ZrNbSb [Pnma], (100) surface, 3.7 Å film
functional: hybrid DFT (HSE06)
remark: doubtful: it includes the strain energy of another functional's geometry
surface energy: 2.04 J/m^2

Ta2WMo2 [Fmm2, orthorhombic], (010) surface, d_slab = 9.1 Å
functional: r2SCAN+SOC
surface energy: 2.88 J/m^2

Ni2Si [Fm-3m, cubic], (111) surface, d_slab = 9.1 Å
functional: MACE-MPA-0 (machine-learned potential)
surface energy: 1.43 J/m^2

AuCu3 [Pmmm], (110) surface, 8.6 Å film
functional: r2SCAN+rVV10+SOC
remark: doubtful: it includes the strain energy of another functional's geometry
surface energy: 1.62 J/m^2

Lu2Ni2In [P4/mbm, tetragonal], (100) surface, d_slab = 3.6 Å
functional: optPBE-vdW
remark: doubtful: it includes the strain energy of another functional's geometry
surface energy: 1.36 J/m^2

HfTiTa2Ge2 [I4mm, tetragonal], (100) surface, d_slab = 5.7 Å
functional: DFT (r2SCAN)
surface energy: 2.40 J/m^2

InGa2PSb2 [Cm], (010) surface, 8.5 Å film
functional: SCAN+rVV10
remark: doubtful: it includes the strain energy of another functional's geometry
surface energy: 0.60 J/m^2

La3NTeSe [P2_1/m, monoclinic], (110) surface, d_slab = 11.4 Å
functional: PET-OMat-S (machine-learned potential)
surface energy: 0.60 J/m^2

PtGaS [P21], (100) surface, 11.0 Å film
functional: DFT (r2SCAN)
surface energy: 0.56 J/m^2

Rb2Pt3S4 [Fmmm, orthorhombic], (110) surface, d_slab = 8.3 Å
functional: DFT (r2SCAN)
surface energy: 0.95 J/m^2

MnFeB3 [Cmcm, orthorhombic], (001) surface, d_slab = 7.4 Å
functional: DFT (r2SCAN)
surface energy: 2.61 J/m^2

Fe4Zn3 [I4/mmm, tetragonal], (001) surface, d_slab = 10.0 Å
functional: DFT (PBEsol)
surface energy: 1.10 J/m^2